LAK on r2SCAN geometries predicts that a Zn atom (bonded to 4 O; 3.16 Å from the defect) at an O vacancy with one H 2.3 Å away (charge -1; as H on metal; the missing O was bonded to 2 Ga and 1 Zn; the metals nearest to the vacant site are Ga at 1.6 Å, Ga at 1.8 Å, Zn at 2.5 Å, Zn at 2.9 Å and Zn at 3.3 Å) in non-crystalline Ga-Zn oxide of metal composition Ga:Zn = 1:5 (remark: such values missed their lab check; a learned potential made the glass; metals trap two of the electrons, and in HSE06 such forms are almost never as stable as charge +1) has a C_Q (e²qQ/h) of ⁶⁷Zn of 15.3 MHz. DFT-r2SCAN predicts that N$_{\mathrm{O}}$ in α-alumina (space group R-3c) (μ$_{tot}$(q = +3) = 0 μB, μ$_{tot}$(q = +2) = 1 μB) (remark: it has rearranged away from the named sites; one charge would lose its carrier to a band) has an offset ΔQ of the potential energy curve minima for charge states +3 and +2 of 3.35 amu^½ Å and a maximum atomic displacement between charge states +3 and +2 of 0.53 Å. rev-vdW-DF2//r2SCAN+rVV10 predicts that the reaction SiH2(NEt2)2 → SiH2(NEt2)* + NEt2* (dissociative adsorption) on pristine α-quartz SiO$_2$(0001) reconstructed to close the surface with siloxane bridges (calculated in a cell of 1.44 square nanometers) (remark: r2SCAN+rVV10 missed its lab check on barriers; may be largely strain; the saddle may be that of another motion) has a barrier height ΔE‡ referenced to the adsorbed reactant state of 3.52 eV, a relative energy of the TS (separated reactants = 0) of 2.96 eV and an effective activation barrier E$_{eff}$ (maximum height of any state above any preceding state) of 3.52 eV. HSE06 on r2SCAN geometries predicts that an O atom (bonded to 2 In and 1 Zn; 3.06 Å from the defect) at interstitial H (charge +1; as a hydroxyl; nearest metals Zn at 2.4 Å, In at 2.7 Å, In at 2.7 Å, In at 2.8 Å and Zn at 2.9 Å) in amorphous InGaZnO_x (In/Ga/Zn molar ratio 2/1/2) (remark: such values missed their lab check; a learned potential made the glass) has a ¹⁷O quadrupolar coupling constant C_Q of 3.83 MHz. r2SCAN+rVV10 predicts that a slab model of the orthorhombic Pca21 ZrO$_2$ (100) surface (free-standing, 6 cation layers) (polar axis c, 1×2 cell, bare, 1 Hf for Zr per 51 Å² cell, dopants in the outermost cation layer) (remark: this method missed its lab check; the doped film is only metastable; the doped film is only metastable with the dopants in the middle) has a segregation energy from the film's middle (negative if favorable) of 0.087 eV per Hf. r2SCAN with HSE06 band edges gives Fe$_{\mathrm{Al}}$ in ordered Ga$_{0.75}$Al$_{0.25}$P (space group P-43m) (ordered alloy, at the chemical-potential limit that minimizes the defect formation energy, μ_Fe = -0.09 eV and μ_Al = -0.69 eV referenced to the elements) (remark: the defect may not keep this charge in a larger cell; an unsure finite-size correction; not checked against measurements) a defect formation energy at the valence band maximum (q = -3) of 7.61 eV. ωB97M-V/SMD//B3LYP-D4 predicts that the aqueous cleavage of the Si-O bond of Si(OH)2-O in the ring Si(OH)2O(SiH2O)4 (a cluster model of SiO2) by HF with H3PO4 (3 additional explicit water molecules, 1 M preassociated etchant, associative pathway) (remark: this method missed its lab check; the change with temperature is unreliable) has a Δ‡G at 80 °C (greatest increase from the reactants or any preceding local minimum) of 56.4 kJ/mol, a decadic logarithm of the Eyring–Polanyi rate per bond in s⁻¹ at 80 °C with the pre-formed etchant complex at 1 mol dm⁻³ of 4.5, a Δ‡G at 160 °C (greatest increase from the reactants or any preceding local minimum) of 74.0 kJ/mol and a decadic logarithm of the Eyring–Polanyi rate per bond in s⁻¹ at 160 °C with the pre-formed etchant complex at 1 mol dm⁻³ of 4.0. r2SCAN-D4//ωB97X-D3(BJ) predicts that the gas-phase dissociative electron attachment e⁻ + BH(tBu)2 → B(tBu)2 + H⁻ (remark: not checked against measurements) has a thermochemical threshold E$_{th}$(0 K) of 3.49 eV. TASK on r2SCAN geometries gives the F-43m phase of BAs with C-for-B substitution at 6.25% of the B positions (doping level 2.3×10²¹ cm⁻³) (neutral dopants on a regular lattice, r2SCAN cell of the dopant-free crystal, SOC off) (remark: not checked against measurements) an electron Fermi energy (E$_F$ − E$_c$) with the donors replaced by host atoms and their electrons compensated by jellium of 0.468 eV. r2SCAN ΔSCF on r2SCAN+rVV10 geometries gives a Cl atom (bonded to As of the surface) of reacted ClF3 (split into Cl (on As), F (on As) and 2 × F (on Ga)) on bare GaAs(110) surface (θ = 0.74 nm⁻²) (remark: its lab check passed, but had no case like this; other products may be lower) a Cl 2p3/2 core ionization energy (relative to the vacuum level of the surface with no adsorbate, calibrated using one experimental peak) of 203.57 eV. DFT-r2SCAN predicts that an O atom (bonded to 3 Ga; 3.72 Å from the defect) at an O vacancy holding one H (charge +1; as H on metal; the missing O was bonded to 2 Ga and 1 Zn; nearest metals Zn at 1.9 Å, Ga at 2.0 Å, Ga at 3.1 Å, Zn at 3.3 Å and Zn at 3.5 Å) in amorphous Ga-Zn oxide (Ga:Zn = 1:1) (remark: not checked against measurements; a learned potential made the glass; without the cell's charged background, about 0.2 eV higher per unit of positive charge; with the core hole its sign may differ) has an O 1s binding energy shift in the initial-state approximation, relative to the O mean in the pristine film of 0.32 eV and an O 1s binding energy shift in the initial-state approximation, relative to the same atom without the defect of -0.07 eV. r2SCAN on HSE06 geometries gives Co$_{\mathrm{C}}$ in cubic diamond (carbon) (charge 0, spin 1/2, about C2v symmetry, nucleus: C with 3 C at 1.51 to 1.52 Å and 1 Co at 1.75 Å, 1.75 Å from the atom with the most spin, mean of 2 alike) a net spin within the atom's Voronoi cell of -0.008 electrons. HSE06-D3(BJ)//r2SCAN+rVV10 with a ωB97M-V cluster correction predicts that the reaction N-SiHCl2* + H → N-SiCl2* + H2 (hydrogen abstraction by a radical; following N-H* + SiHCl3 → N-SiHCl2* + HCl; the grafted Si is bonded to one NH of the surface) on β-Si3N4(0001) with 6.0 NH2 and 6.0 NH per nm² (1.50 nm² cell) (remark: not checked against measurements) has an energy of reaction ΔE$_r$ (reactants and products both separated) of -0.51 eV, a pre-desorption reaction energy E$_{rxn}$ (vs. separated reactants) of -0.56 eV and a desorption energy of the gas-phase product of 0.05 eV. DFT-PBEsol gives the band of the bend of OH bonded to three La (mixed with the bend of OH bonded to Hf and two La; the 2nd highest in wavenumber of 3 such; 2 modes per cell) at the reacting site after the step O-H* + HfCl4 → O-HfCl3* + HCl on hexagonal La$_2$O$_3$(0001) hydroxylated to 10.0 OH groups per nm² (cell covering 1.2 square nanometres) (remark: not checked against measurements; one of several forms of this termination; the product may have lower forms; rough, from few k-points) an IR band intensity per simulation cell (sum over both field directions parallel to the surface) of 150 km/mol. DFT-r2SCAN predicts that an O atom (bonded to 2 In and 2 Zn; to 1 In and 2 Zn without the defect; 2.88 Å from the defect) at interstitial H (charge -1; as H on metal; nearest metals Zn at 1.6 Å, Zn at 2.4 Å, In at 2.7 Å, In at 3.3 Å and In at 3.4 Å) in non-crystalline In-Zn oxide of metal composition In:Zn = 2:1 (remark: such values missed their lab check; a learned potential made the glass; usually not the lowest form at this charge) has a ¹⁷O quadrupolar coupling constant C_Q of 0.84 MHz and a η (EFG) of 0.72. LAK on r2SCAN geometries predicts that an O atom (bonded to 4 Zn; 3.86 Å from the defect) at an O vacancy (charge +2; the missing O was bonded to 4 Zn; nearest metals Zn at 1.9 Å, Zn at 2.2 Å, Zn at 2.5 Å, Zn at 2.5 Å and Zn at 3.3 Å) in non-crystalline In-Zn oxide of metal composition In:Zn = 1:5 (remark: such values missed their lab check; a learned potential made the glass) has a ¹⁷O quadrupolar coupling constant C_Q of 3.83 MHz. rev-vdW-DF2//r2SCAN+rVV10 gives the reaction HF(g) → F(surface) + 1/2 H2(g) on bare Ag(111) following fluorine adsorption, 27.8 × 10¹⁴ cm⁻² F added (simulation cell with a 0.86 nm² cross-section parallel to the surface) (remark: r2SCAN+rVV10 missed its lab check; a rebuilt layer, which a real surface needn't reach) an integral reaction energy at this coverage, averaged from zero coverage of 0.54 eV. HSE06 on r2SCAN geometries gives an O atom (bonded to 1 In and 3 Zn; 3.42 Å from the defect) at an O vacancy with two H 4.1 and 4.2 Å away (charge 0; as two H on metals; the missing O was bonded to 4 In; the metals nearest to the vacant site are In at 2.3 Å, In at 2.6 Å, In at 2.6 Å, In at 2.8 Å and Zn at 3.0 Å) in non-crystalline In-Zn oxide of metal composition In:Zn = 1:2 (remark: such values missed their lab check; a learned potential made the glass) a ¹⁷O quadrupolar coupling constant C_Q of 1.77 MHz. ωB97M-V//r2SCAN+rVV10 predicts that the reaction Al(CH3)3(g) → Al(CH3)2* + CH3* (dissociative adsorption; Al(CH3)2 goes to the N rest atom and CH3 to the Al adatom) at an adatom and the nearest rest atom (bare Al and bare N) on 2×2 Al adatom structure of clean AlN(000-1) (cell cross-section 1.00 nm² parallel to the surface) (remark: r2SCAN+rVV10 missed its lab check on barriers; other bonds change too) has an activation energy of the reverse reaction of 2.15 eV. detailed balance with unit sticking on optB88-vdW//rev-vdW-DF2 predicts that CH$_3$CHCHC(CH$_3$)O adsorbate on NiAl(100), Al-terminated (remark: the same calculation in rev-vdW-DF2 missed its lab check on binding energies) has a log10 of the rate constant for desorption in s⁻¹ at 200 °C of -17.1, a log10 of the rate constant for desorption in s⁻¹ at 300 °C of -10.8 and a log10 of the rate constant for desorption in s⁻¹ at 400 °C of -6.4. DFT-HSE06 predicts that Pt on Li's site in ferroelectric LiTaO3 (space group R3c) (with the pure elements as reservoirs) (remark: an unsure finite-size correction; a hybrid suits this metal reservoir poorly; not checked against measurements) has a defect formation energy at the valence band maximum (q = +6) of -4.87 eV. r2SCAN+rVV10 predicts that the band of the Hf-Cl stretch of Cl bonded to Hf (2 modes per cell) at the reacting site after the step HfCl4 → HfCl3* + Cl* on bare Ir(111) (1.0 nm² cell) (remark: such values missed their lab check in r2SCAN+rVV10; the product may have lower forms) has an intensity-weighted average harmonic wavenumber of 363 cm⁻¹. DD-PBE0 + transition-state theory with r2SCAN prefactors gives interstitial molecular O$_2$ in amorphous In-Ga-Zn-O with In:Ga:Zn of 1:3:6 (averaged over sites neighbouring voids) (remark: a learned potential made the glass; not checked against measurements; only 4 of 8 sites gave a value; it may sooner change its charge at most sites; a lower hop is often missed; one hop doesn't show how mobile it is) a log10(Γ/s⁻¹) for O$_2$ site-to-site hopping via the lowest barrier, q = 0, T = 100 °C of -15.1, a log10(Γ/s⁻¹) for O$_2$ site-to-site hopping via the lowest barrier, q = 0, T = 250 °C of -7.5 and a log10(Γ/s⁻¹) for O$_2$ site-to-site hopping via the lowest barrier, q = 0, T = 400 °C of -3.3. r2SCAN on HSE06 geometries gives Mg on Si's site next to N on C's site in 4H-SiC (space group P63mc) (4H polytype, charge +1, spin 1, on the hexagonal site of C and the quasi-cubic site of Si, about Cs symmetry, nucleus: N with 3 Si at 1.83 Å and 1 Mg at 2.04 Å, part of the defect, 3.48 Å from the atom with the most spin) (remark: in a test radical the isotropic part was over 25% off the all-electron value) a ¹⁴N isotropic hyperfine coupling constant of -0.09 MHz and a nitrogen-14 anisotropic hyperfine parameter (A∥ − a)/2 of -0.14 MHz. DFT-r2SCAN predicts that vanadium substituting for Al in rhombohedral perovskite lanthanum aluminate (μ$_{tot}$(q = +1) = 1 μB, μ$_{tot}$(q = 0) = 2 μB) (remark: such values missed their lab check) has an E$_{rel}$ (q = +1, from the q = 0 geometry) of 0.89 eV, a dimensionless Huang–Rhys coupling constant S for the defect relaxing in charge state +1 from its charge 0 geometry of 24, a ħΩ (charge +1, +1/0 configuration coordinate) of 29 meV, an E$_{rel}$ (q = 0, from the q = +1 geometry) of 0.93 eV, a dimensionless Huang–Rhys coupling constant S for the defect relaxing in charge state 0 from its charge +1 geometry of 24 and a ħΩ (charge 0, +1/0 configuration coordinate) of 30 meV. RPBE//rev-vdW-DF2 predicts that OH(ads) on Cl-precovered Rh(211) with an Cl areal density of 5.6 × 10^14 cm⁻² (1.07 nm² of surface per periodic cell) (remark: the same calculation in rev-vdW-DF2 missed its lab check on clean surfaces) has an energy of formation from H$_2$O(g) and H$_2$(g) of 0.56 eV and an E$_{ads}$ − E$_{ads}$(clean surface), positive if weaker of 0.76 eV. DFT-r2SCAN gives the Cu$_{\mathrm{i}}$-Sr$_{\mathrm{Hf}}$ complex in m-hafnium oxide (net charge +1 e) a Bader effective charge of an individual O atom at a distance of 3.0 Å from the defect center of -1.36 e, a partial charge q from Bader analysis of one O atom 3.1 Å away from the defect center, the lower in signed value of 2 types there of -1.36 e, a mean Bader charge on the 2 O atoms in the higher-valued of 2 groups at 3.1 Å from the defect centre of -1.17 e, a Bader effective charge of an individual Hf atom at a distance of 3.2 Å from the defect center of 2.60 e, a Bader effective charge of an individual O atom at a distance of 3.5 Å from the defect center of -1.34 e and a Bader effective charge of an individual O atom at a distance of 3.8 Å from the defect center of -1.34 e. HSE06 ΔSCF gives an O atom (bonded to 2 Si at 1.63 Å with an angle of 144°; 3.1 Å from the defect's centre; 1.0 Å into the Si from the interface) at a Si dangling bond (backed by three Si, a model of the Pb1 centre) with B in place of the Si (charge -1; spin moment 1 μB; 1.0 Å into the Si from the interface) in a stack of SiO2 on Si(001) (remark: atoms' shifts narrowly missed their lab check; one small model of the interface; the mean of any spin-split line; includes this model's interface dipole) an O 1s BE shift (reference: mean peak position inside the amorphous SiO$_2$, defect absent) of -2.30 eV. r2SCAN+rVV10 predicts that the reaction Si-C + CH3OH → Si-OCH3 + H-C of one molecule with one Si-C bond in amorphous organosilica (SiCOH) with a quarter of its siloxane linkages replaced by Si-CH$_2$-Si (represented by Si$_{32}$C$_{16}$O$_{48}$H$_{32}$) (molecule alongside but not yet reacted, at one 1.86 Å bond between the attacked Si (bonded to 3 O, 1 C) and the leaving C (bonded to 2 H, 2 Si, at 108°, 111° and 114° to the bond), selected for its low transition state) (remark: the glass is a bond-switching model) has a net Bader charge of the silicon atom under attack of 3.15 e, a partial charge (Bader) on the leaving C of -1.51 e, a net atomic charge of the molecule's O from Bader analysis of -1.21 e and a Bader charge on the transferred H atom of 0.64 e. DFT-r2SCAN predicts that an O atom (bonded to 2 In and 2 Ga; 3.49 Å from the defect) at an O vacancy with one H 2.0 Å away (charge -1; as H on metal; the missing O was bonded to 3 In and 1 Ga; the metals nearest to the vacant site are Ga at 1.8 Å, In at 1.8 Å, In at 2.2 Å, In at 2.4 Å and Ga at 3.8 Å) in amorphous InGaZnO_x (In/Ga/Zn molar ratio 3/2/1) (remark: such values missed their lab check; a learned potential made the glass; it may ionize in a larger cell; metals trap two of the electrons, and in HSE06 such forms are almost never as stable as charge +1) has a ¹⁷O quadrupolar coupling constant C_Q of 3.27 MHz and a η (EFG) of 0.78. B3LYP-D4/C-PCM predicts that the aqueous cleavage of the Si-O bond of Si(OSiH3)2(O⁻)-OSiH3 (a cluster model of SiO2 in an alkali) by HF with H3O⁺ (3 additional explicit water molecules, 1 M preassociated etchant, associative pathway) (remark: this method missed its lab check) has a Gibbs energy change at 25 °C on going from the structure at the foot of the ωB97M-V barrier to the one at its top of 58.8 kJ/mol. DFT-r2SCAN gives F on O's site in amorphous Ga-Zn oxide (Ga:Zn = 2:1) (at an O site originally bonded to Ga at 1.82 Å, Ga at 1.95 Å, Zn at 1.98 Å, Fermi level at the conduction band minimum, against ½F2 and ½O2) (remark: a learned potential made the glass; not checked against measurements; one site in one model) a defect formation energy, q = +1 of -0.42 eV.